Compound, System, Functional, Remark, "Total energy difference, heaped or upright configuration minus flat-lying configuration [eV]"
a 4-atom Zn cluster on bare β-Si3N4(0001), unreacted with the surface, HSE06+D3(BJ)//r²SCAN+rVV10, "the same calculation in r2SCAN+rVV10 missed its lab check; the surface is metastable, as it has a lower form", 0.31
Pt_4 cluster on monolayer MoTe₂, without surface reaction, rev-vdW-DF2, the same calculation in r2SCAN+rVV10 missed its lab check, -0.70